Calculated properties

| formula | symmetry | functional | hole effective mass along the c axis [m_0] | a-axis hole effective mass [m_0] | m_h* (∥ b) [m_0] |
|---|---|---|---|---|---|
| Ba3 Bi2 S1 Sr1 | No. 71 | r2SCAN+rVV10 | 0.43 | 0.57 | 1.3 |